DFT results

Formula, Symmetry, Case, Method, Average outward breathing displacement of the defect's nearest neighbours [Å], Maximum atomic displacement in the host lattice [Å]
InGeGaTe3, #156, "v_Te× defect (next to 3 Ga and 3 Ge), 24-atom cell", DFT (PBEsol), -0.021, 0.184
Y3Fe2Co6Ni, C2/m, "neutral Fe vacancy, 36-atom cell", r2SCAN meta-GGA, -0.087, 0.217
Bi3SbSTe5, #8, "Bi_Te× defect (site 2 of 5), 30-atom cell", rVV10, -0.024, 0.093
NpAs2, #129, "v_Np× defect, 24-atom cell", DFT (PBEsol), -0.042, 0.066
Mg4Pt2PdAu, #166, "v_Au× defect, 32-atom cell", r2SCAN meta-GGA, -0.085, 0.090
Na3GaI4, #139, "Ga_Na× defect (site 1 of 2), 32-atom cell", r2SCAN meta-GGA, 0.041, 0.054
Zr2Pt9Sn, P4/mmm, "neutral Pt vacancy (site 2 of 4), 24-atom cell", r2SCAN meta-GGA, -0.028, 0.064
Y3CoAlS7, #173, "v_Y× defect, 24-atom cell", DFT (PBEsol), 0.053, 0.328